Crystal & Symmetry & Case & Method & Remark & Result \\
\hline
β-KBiS$_2$ & - & - & GGA-PBE & doubtful: it includes the strain energy of another functional's geometry & heat of formation -0.79 eV/atom \\
SrPbF$_4$ & No. 166 & - & HSE06@PBE & - & calculated energy band gap 5.85 eV \\
Al$_5$InGa$_2$P$_6$As$_2$ & No. 1 & neutral P vacancy (V$_{\mathrm{P}}$) (site 3 of 6), 32-atom cell, from the pure elements & r²SCAN & - & formation energy 4.39 eV \\
Ga3AlPAs3 & Cm & (010) surface, 7.9 Å film & GGA-PBEsol & - & ionization potential (IP) 5.16 eV \\
(0 0 1)-oriented Ni$_3$In$_2$Bi$_2$ surface & No. 12 & 15.4 Å film & r²SCAN & - & calculated energy band gap 0.00 eV \\
YNbO$_4$ & No. 13 & - & GGA-PBEsol & - & CBM effective mass 1.80 m_e \\
CoTe$_2$ & No. 58 & neutral Te vacancy (V$_{\mathrm{Te}}$), 24-atom cell & GGA-PBEsol & - & D(E) averaged from about 0.4 eV below to about 0.4 eV above E$_F$ 0.645 states/eV per atom \\
TiSSe & No. 156 & - & PBE+D3(BJ) & - & D(E) averaged from about 0.2 eV below to about 0.2 eV above E$_F$ 0.249 states/eV per atom; Fermi-surface average of v$_F$ 3.658 10⁵ m/s \\